DFT results

MACE-MPA-0 (machine-learned potential) gives Sr2IrCd [Cm] (+0.75% biaxial strain in the (001) plane) a lowest optical phonon at the zone centre (negative if imaginary) of 66.26 cm⁻¹.